DFT results

[r2SCAN with semicore states] InGaZnO₄ (amorphous), O atom (bonded to 3 In and 1 Ga at 1.87 to 2.47 Å), quenched structure 5, no defects (remark: such values missed their lab check; a learned potential made the glass): nuclear quadrupole coupling constant C_Q of ¹⁷O = 2.92 MHz